Simulation summary

formula, space group, theory, reciprocal of the direction-averaged inverse hole effective mass [mₑ], G_VRH [GPa], VRH Young's modulus [GPa], elastic stiffness constant C11 [GPa], elastic stiffness constant C12 [GPa]
Ba2PtSe, P4/mmm, PBEsol, 0.275, 21.20, 54.28, 67.44, 42.55